Ni2GeSi (P21/m, #11) was studied in r2SCAN, where its plasma frequency ωp equals 5.28 eV, its Fermi-surface rms average of vF equals 7.08 ×10⁵ m/s, its interconnect figure of merit ρλ equals 13.0 ×10⁻¹⁶ Ω m², its ωp,min equals 4.73 eV, its maximum plasma frequency equals 5.55 eV and its figure of merit ρλ along the optimal transport axis equals 11.0 ×10⁻¹⁶ Ω m².